Calculated properties

formula & system & theory & remark & ΔE$_{seg}$ of the lowest-energy segregation site vs. the most stable bulk Cu site (negative = favourable) [eV] \\
\hline
H in the Σ = 5 (310) symmetric tilt boundary of fcc Cu, tilt axis [001] & 1.24 solute atoms per nm² & RPBE & the same calculation in r2SCAN missed its lab check & -0.19 \\